Computed values

When H4CuO2Br2 (C2/m) is calculated with SevenNet-0 (machine-learned potential) (remark: not the ground state), the softest optical mode frequency at q = 0 (negative if unstable) is -117.0 1/cm. We ran DFT-PBEsol on Mg2ZnS3 (Cc) and found that its softest optical mode frequency at q = 0 (negative if unstable) is 72.65 1/cm. We ran MACE-MPA-0 (machine-learned potential) on the yttrium germanide YGe3 (Cmcm) and found that its softest optical mode frequency at q = 0 (negative if unstable) is 14.57 1/cm. We ran MACE-MPA-0 (machine-learned potential) on ordered AlP0.8Sb0.2 (Cm) (in the unit cell of Ga5P4Sb) and found that its softest optical mode frequency at q = 0 (negative if unstable) is 80.17 1/cm. When the Ta-In compound Ta2In (I4/mmm) (in the unit cell of V2In) is calculated with DFT-HSE06, the softest optical mode frequency at q = 0 (negative if unstable) is 191.3 1/cm. When K3AuO2 (Ibam) is calculated with DFT (LDA), the softest optical mode frequency at q = 0 (negative if unstable) is 61.72 1/cm. We ran DFT-r2SCAN on Ga3PN2 (Cmc2_1) and found that its softest optical mode frequency at q = 0 (negative if unstable) is 115.4 1/cm. We ran r2SCAN+D3(BJ)-ATM on ordered CsCuS0.5Se0.5 (Amm2) and found that its softest optical mode frequency at q = 0 (negative if unstable) is 25.24 1/cm, its mean clamped-ion dielectric constant is 4.036 and its isotropically averaged refractive index n(λ → ∞) is 2.009.